Simulation summary

crystal; symmetry; case; functional; result
rhombohedral Ta4Ti; R-3m; -; PBEsol+DMFT; "largest paramagnetic-state d-shell local moment at long times 0.216 Bohr magnetons; largest instantaneous d-electron local moment 1.616 Bohr magnetons; quasiparticle mass renormalization 1.058"
ZrPdSi; P-6m2; -; PBEsol+DMFT; "largest paramagnetic-state d-shell local moment at long times 0.000 Bohr magnetons; largest instantaneous d-electron local moment 0.786 Bohr magnetons; quasiparticle mass renormalization 1.006"
orthorhombic Zn5AlV2; C222; -; PBEsol+DMFT; "largest paramagnetic-state d-shell local moment at long times 2.728 Bohr magnetons; largest instantaneous d-electron local moment 3.169 Bohr magnetons"
tetragonal GaPd2Y3; P4/mmm; -; PBEsol+DMFT; "largest paramagnetic-state d-shell local moment at long times 0.000 Bohr magnetons; largest instantaneous d-electron local moment 0.746 Bohr magnetons; quasiparticle mass renormalization 1.005"
LaMo2Si2C; P4/mmm; -; PBEsol+DMFT; "largest paramagnetic-state d-shell local moment at long times 0.153 Bohr magnetons; largest instantaneous d-electron local moment 1.723 Bohr magnetons; quasiparticle mass renormalization 1.112"
Ge2MnTe4; C2/m; -; PBEsol+DMFT; "largest paramagnetic-state d-shell local moment at long times 3.812 Bohr magnetons; largest instantaneous d-electron local moment 3.925 Bohr magnetons"
orthorhombic GaInNb; Cmcm; -; PBEsol+DMFT; "largest paramagnetic-state d-shell local moment at long times 0.110 Bohr magnetons; largest instantaneous d-electron local moment 1.739 Bohr magnetons; quasiparticle mass renormalization 1.103"
tetragonal InRh2Ta2; I4/mmm; -; PBEsol+DMFT; "largest paramagnetic-state d-shell local moment at long times 0.093 Bohr magnetons; largest instantaneous d-electron local moment 1.215 Bohr magnetons; quasiparticle mass renormalization 1.082"
trigonal TiSSe; P3m1; -; PBEsol+DMFT; "largest paramagnetic-state d-shell local moment at long times 0.081 Bohr magnetons; largest instantaneous d-electron local moment 1.480 Bohr magnetons; quasiparticle mass renormalization 1.065"
CuCl3; C2/m; -3.6% uniaxial strain along [001], other dimensions held; PBEsol+DMFT; "largest paramagnetic-state d-shell local moment at long times 0.066 Bohr magnetons; largest instantaneous d-electron local moment 0.499 Bohr magnetons; quasiparticle mass renormalization 1.024"
NiRhAl2; P4/mmm; -; PBEsol+DMFT; "largest paramagnetic-state d-shell local moment at long times 0.074 Bohr magnetons; largest instantaneous d-electron local moment 1.102 Bohr magnetons; quasiparticle mass renormalization 1.153"
trigonal CV2; P-3m1; under +5.4% shear between [0001] and [1-100]; PBEsol+DMFT; "largest paramagnetic-state d-shell local moment at long times 0.073 Bohr magnetons; largest instantaneous d-electron local moment 1.771 Bohr magnetons; quasiparticle mass renormalization 1.199"
orthorhombic IrCoHf2Zr2Si4; C222; -; PBEsol+DMFT; "largest paramagnetic-state d-shell local moment at long times 0.532 Bohr magnetons; largest instantaneous d-electron local moment 1.494 Bohr magnetons; quasiparticle mass renormalization 1.289"
cubic Ga12Mn; Im-3; -; PBEsol+DMFT; "largest paramagnetic-state d-shell local moment at long times 0.827 Bohr magnetons; largest instantaneous d-electron local moment 2.234 Bohr magnetons; quasiparticle mass renormalization 1.386"
VSn; I4/mmm; -; PBEsol+DMFT; "largest paramagnetic-state d-shell local moment at long times 0.298 Bohr magnetons; largest instantaneous d-electron local moment 1.922 Bohr magnetons; quasiparticle mass renormalization 1.312"
tetragonal Mo3Ta2Ti; P4/mmm; -; PBEsol+DMFT; "largest paramagnetic-state d-shell local moment at long times 0.149 Bohr magnetons; largest instantaneous d-electron local moment 1.763 Bohr magnetons; quasiparticle mass renormalization 1.108"